Calculated properties

Formula & System & Functional & Remark & ⁷¹Ga quadrupolar coupling constant C_Q [MHz] \\
\hline
a-InGaZnO4 (low density, 4.75 g/cc) & Ga atom (bonded to 4 O; 2.93 Å from the defect) at an O vacancy (charge +2; the missing O was bonded to 2 Ga and 1 Zn; nearest metals Ga at 2.5 Å, Ga at 2.9 Å, Zn at 3.0 Å, Ga at 3.6 Å and In at 3.8 Å) & HSE06 on r2SCAN geometries & such values missed their lab check; a learned potential made the glass & 21.4 \\